Crystal	Theory	Remark	Result
the reaction Ir(EtCp)* → Ir* + (EtCp)* on Ir(211)	harmonic transition-state theory on rev-vdW-DF2	this method missed its lab check on barriers; the saddle has no imaginary mode on a rigid slab; the barrier may be too low, as DFT didn't follow the whole path; a much lower path may exist	log₁₀ of the forward rate constant k_f (s⁻¹) at 200 °C -1.0; log₁₀ of the forward rate constant k_f (s⁻¹) at 300 °C 1.5; log₁₀ of the forward rate constant k_f (s⁻¹) at 400 °C 3.3; log10 k_b (s⁻¹ per site, unit coverages) at 300 °C 1.8
SiCl(CH3)3* → Si(CH3)3* + Cl* on Ru(0001)	harmonic transition-state theory on RPBE//rev-vdW-DF2	the reactant is unbound in this method, so this means little	log₁₀ of the forward rate constant k_f (s⁻¹) at 200 °C 2.9; log₁₀ of the forward rate constant k_f (s⁻¹) at 300 °C 4.5; log₁₀ of the forward rate constant k_f (s⁻¹) at 400 °C 5.6
the reaction CCHCHCC* → CHCC* + CHC* on Mo(110)	harmonic transition-state theory on RPBE//rev-vdW-DF2	-	log₁₀ of the forward rate constant k_f (s⁻¹) at 200 °C 1.6; log₁₀ of the forward rate constant k_f (s⁻¹) at 300 °C 3.6; log₁₀ of the forward rate constant k_f (s⁻¹) at 400 °C 5.1; log10 k_b (s⁻¹ per site, unit coverages) at 300 °C 0.6
PH2* → PH* + H* on the Si-terminated tetragonal MoSi2(112) surface	harmonic transition-state theory on RPBE//rev-vdW-DF2	-	log₁₀ of the forward rate constant k_f (s⁻¹) at 200 °C 4.5; log₁₀ of the forward rate constant k_f (s⁻¹) at 300 °C 5.8; log₁₀ of the forward rate constant k_f (s⁻¹) at 400 °C 6.8; log10 k_b (s⁻¹ per site, unit coverages) at 300 °C 3.9